When Al2 In1 P3 in Cmc2_1 is calculated with r2SCAN+rVV10, the magnetic moment per atom is 0.00 μB/atom.
We ran r²SCAN on In3 O17 Ti8 in C2/m (remark: the magnetic order is undecided) and found that its magnetic moment per atom is 0.04 μB/atom.
We ran r2SCAN+rVV10 on Sc6Ge7Br14Cl18 in P1 and found that its magnetic moment per atom is 0.00 μB/atom.
We ran r²SCAN on B4 Ga2 Mo3 in Immm and found that its magnetic moment per atom is 0.00 μB/atom.
We ran r2SCAN+rVV10 on In1 O6 Te1 Tl1 in P-42_1m and found that its magnetic moment per atom is 0.00 μB/atom.
When P1 Ra5 S3 in Cm is calculated with r2SCAN+rVV10, the magnetic moment per atom is 0.00 μB/atom.
We ran r2SCAN+U on As16 Ba7 Cu1 Fe8 O44 in Amm2 and found that its magnetic moment per atom is 0.00 μB/atom.
We ran r²SCAN on Ba2 P3 Ta1 in Pnma and found that its magnetic moment per atom is 0.00 μB/atom.